First-principles data

r²SCAN+rVV10 run on SrAl2HfO6 (R32) (remark: doubtful) finished: directional harmonic mean hole mass ⟨1/mh*⟩⁻¹ = 1.915 m_0
DFT (PBE) run on AlInMgO4 (R3m), at 4.5 GPa finished: cell volume per atom = 11 Å^3/atom